First-principles data

With r2SCAN shifted to the HSE06 gap, we obtain for tetragonal Be$_{2}$Cm$_{2}$GeO$_{7}$ (P$\bar{4}$2$_{1}$m) a long-wavelength limit of the optical refractive index n$_{∞}$ of 1.91, an optical dielectric constant of 3.65, a refractive index n (λ = 589 nm) of 1.94, a long-wavelength birefringence of 0.037, a birefringence Δn at 589 nm of 0.040 and an Abbe number of 51.
With r2SCAN+rVV10, we obtain for triclinic C$_{10}$H$_{7}$N$_{3}$O (P$\bar{1}$) an electron effective mass of 4.00 m₀.
With HSE, we obtain for BP3N6 (P21/c) a computed minimum direct energy gap of 6.00 eV and a computed electronic band gap E$_{g}$ with SOC included of 5.98 eV.
Calculations on monoclinic K$_{3}$ErY$_{2}$O$_{6}$ (C2/m) with r²SCAN yield a m$_{e}$* at 7° from the ab-plane normal of 0.68 m₀ and an electron effective mass perpendicular to that direction of 0.69 m₀.